With DFT-r2SCAN, we obtain for the (102) surface of BaYHO2 (space group P4/mmm) a surface energy of 0.71 J/m2.
With r²SCAN+rVV10, we obtain for the (10-17) surface of KPrSe2 (space group R-3m) a surface energy of 0.53 J/m2.